Computed values

NH4In2I3 (P3m1, no. 156); rev-vdW-DF2; energy relative to competing phases: 20 meV atom⁻¹
W2Te3O15 (R-3c, no. 167); r2SCAN; energy relative to competing phases: 16 meV atom⁻¹; crystal binding energy relative to isolated atoms: 4.74 eV atom⁻¹
Pb(OH)2 (C2/c, no. 15); r²SCAN+rVV10; energy relative to competing phases: 11 meV atom⁻¹
Li3Cu4Se4 (C2/m, no. 12); r²SCAN+rVV10; energy relative to competing phases: 20 meV atom⁻¹; D(E_F): 0.32 per eV per atom
Ra4IrPt (R-3m, no. 166); r2SCAN; energy relative to competing phases: 71 meV atom⁻¹; D(E_F): 0.51 per eV per atom
Zr2MoTc3 (P63/mmc, no. 194); r2SCAN; energy relative to competing phases: 32 meV atom⁻¹; D(E_F): 1.08 per eV per atom
LiInSnTe4 (I-4, no. 82); r²SCAN+rVV10; energy relative to competing phases: 20 meV atom⁻¹
GeSiAs2 (P63/mmc, no. 194); r²SCAN+rVV10; energy relative to competing phases: 29 meV atom⁻¹; crystal binding energy relative to isolated atoms: 3.80 eV atom⁻¹
ThSbAs (P4/nmm, no. 129); r2SCAN; energy relative to competing phases: -18 meV atom⁻¹; D(E_F): 0.26 per eV per atom
TbInTa2O8 (P2, no. 3); r2SCAN; energy relative to competing phases: 24 meV atom⁻¹
BaIr2BP (I4mm, no. 107); r2SCAN; energy relative to competing phases: -6 meV atom⁻¹; D(E_F): 0.23 per eV per atom
Tl3SrCl5 (Cm); r²SCAN+rVV10; energy relative to competing phases: 54 meV atom⁻¹
Ca5Ge5H2Br14 (P3m1); vdW-DF-cx; energy relative to competing phases: 44 meV atom⁻¹
SnGeF4 (P21, no. 4); optB86b-vdW; energy relative to competing phases: 9 meV atom⁻¹
Li3Be2I7 (C2, no. 5); r²SCAN+rVV10; energy relative to competing phases: 31 meV atom⁻¹
SrAgO2 (P4/mmm, no. 123); r2SCAN; energy relative to competing phases: -7 meV atom⁻¹; D(E_F): 0.15 per eV per atom
Ga2GeO5 (C2/m, no. 12); r2SCAN; energy relative to competing phases: 30 meV atom⁻¹
Nb2Zn3Ga3 (R-3m, no. 166); r2SCAN; energy relative to competing phases: 39 meV atom⁻¹; D(E_F): 0.29 per eV per atom
ZnAl2SiP4 (Pmc21, no. 26); r²SCAN+rVV10; energy relative to competing phases: 8 meV atom⁻¹
BeThO3 (P21, no. 4); r²SCAN+rVV10; energy relative to competing phases: 234 meV atom⁻¹
MoO2S (Amm2, no. 38); r²SCAN+D4; energy relative to competing phases: 287 meV atom⁻¹
Cs4Cu2PdS6 (C2/m); r2SCAN; energy relative to competing phases: 31 meV atom⁻¹
Li3IrSi (R3m, no. 160); r2SCAN; energy relative to competing phases: -35 meV atom⁻¹; D(E_F): 0.31 per eV per atom
Cd2Al3O6 (I-43m, no. 217); r2SCAN; energy relative to competing phases: 64 meV atom⁻¹